Calculated properties

r²SCAN gives MnCoGe [P-62m] a mean Bader effective charge Q<sub>B</sub> of Mn of 0.73 e, a mean Bader effective charge Q<sub>B</sub> of Co of -0.15 e and a mean Bader effective charge Q<sub>B</sub> of Ge of -0.58 e.
r²SCAN predicts that PrPO<sub>4</sub> [P2<sub>1</sub>/c] has a mean Bader effective charge Q<sub>B</sub> of Pr of 2.37 e, a mean Bader effective charge Q<sub>B</sub> of P of 3.88 e and a mean Bader effective charge Q<sub>B</sub> of O of -1.56 e.
r²SCAN+rVV10 predicts that K<sub>4</sub>H<sub>2</sub>S [I4<sub>1</sub>/amd] has a mean Bader effective charge Q<sub>B</sub> of K of 0.78 e, a mean Bader effective charge Q<sub>B</sub> of H of -0.79 e and a mean Bader effective charge Q<sub>B</sub> of S of -1.54 e.
r²SCAN predicts that ScRhGa [Pnma] has a mean Bader effective charge Q<sub>B</sub> of Sc of 1.60 e, a mean Bader effective charge Q<sub>B</sub> of Rh of -1.42 e and a mean Bader effective charge Q<sub>B</sub> of Ga of -0.18 e.
r²SCAN gives TiFeIrSn [F-43m] a mean Bader effective charge Q<sub>B</sub> of Ti of 1.43 e, a mean Bader effective charge Q<sub>B</sub> of Fe of -0.11 e, a mean Bader effective charge Q<sub>B</sub> of Ir of -1.69 e and a mean Bader effective charge Q<sub>B</sub> of Sn of 0.37 e.
r²SCAN+rVV10 gives RaGdCuSe₃ [Cmcm] a mean Bader effective charge Q<sub>B</sub> of Ra of 1.49 e, a mean Bader effective charge Q<sub>B</sub> of Gd of 1.84 e, a mean Bader effective charge Q<sub>B</sub> of Cu of 0.30 e and a mean Bader effective charge Q<sub>B</sub> of Se of -1.21 e.
r²SCAN gives ZrTi<sub>7</sub>Co<sub>5</sub> [Imm2] a mean Bader effective charge Q<sub>B</sub> of Zr of 1.01 e, a mean Bader effective charge Q<sub>B</sub> of Ti of 0.84 e and a mean Bader effective charge Q<sub>B</sub> of Co of -1.38 e.
r²SCAN predicts that RhSnSb [P2<sub>1</sub>/c] has a mean Bader effective charge Q<sub>B</sub> of Rh of -0.66 e, a mean Bader effective charge Q<sub>B</sub> of Sn of 0.52 e and a mean Bader effective charge Q<sub>B</sub> of Sb of 0.14 e.
r²SCAN+U predicts that Ba<sub>2</sub>YCu<sub>2</sub>F<sub>11</sub> [P3<sub>2</sub>] has a mean Bader effective charge Q<sub>B</sub> of Ba of 1.75 e, a mean Bader effective charge Q<sub>B</sub> of Y of 2.39 e, a mean Bader effective charge Q<sub>B</sub> of Cu of 1.42 e and a mean Bader effective charge Q<sub>B</sub> of F of -0.79 e.
r²SCAN+rVV10 predicts that Zn3In2F8 [C2/m] has a mean Bader effective charge Q<sub>B</sub> of Zn of 1.50 e, a mean Bader effective charge Q<sub>B</sub> of In of 0.90 e and a mean Bader effective charge Q<sub>B</sub> of F of -0.79 e.
r²SCAN gives Ni2CuZn [I4/mmm] a mean Bader effective charge Q<sub>B</sub> of Ni of -0.13 e, a mean Bader effective charge Q<sub>B</sub> of Cu of -0.02 e and a mean Bader effective charge Q<sub>B</sub> of Zn of 0.28 e.
r²SCAN+rVV10 predicts that C<sub>22</sub>H<sub>18</sub>F<sub>4</sub>I<sub>2</sub>N<sub>2</sub>S<sub>2</sub> [P-1] has a mean Bader effective charge Q<sub>B</sub> of C of 0.10 e, a mean Bader effective charge Q<sub>B</sub> of H of 0.14 e, a mean Bader effective charge Q<sub>B</sub> of N of -1.29 e, a mean Bader effective charge Q<sub>B</sub> of S of -0.01 e, a mean Bader effective charge Q<sub>B</sub> of I of 0.24 e and a mean Bader effective charge Q<sub>B</sub> of F of -0.69 e.